With ωB97M-V/SMD//B3LYP-D4, we obtain for hydrated F⁻ and NH$_4$⁺ cleaving the Ge-Ge bond of GeH$_2$(OH)-GeH$_3$, a cluster model of Ge (3 further explicit waters, etchant at 1 mol/L, its parts already together, associative path) (remark: this method missed its lab check; ωB97M-V's barriers for Ge and SiGe are far above those from measured etch rates) a largest free energy barrier at 25 °C measured from the reactants or any preceding minimum of 125.6 kJ/mol and a base-10 logarithm of the per-bond Eyring rate in s⁻¹ at 25 °C and a pre-associated etchant concentration of 1 mol L⁻¹ of -9.2.
With rev-vdW-DF2, we obtain for the band of the C-C stretch of CH3 bonded to C (mixed with the rock of CH3 bonded to C; the higher in wavenumber of 2 such; one mode per cell) at the reacting site after the step Ge-H* + Hf(NEtMe)4 → Ge-Hf(NEtMe)3* + HNEtMe on (2×1)-reconstructed Ge(100) surface with each dimer atom capped by a single H (1.3 nm² cell) (remark: not checked against measurements; the product may have lower forms) an IR band intensity per simulation cell (electric field along the surface normal) of 2.6 km/mol.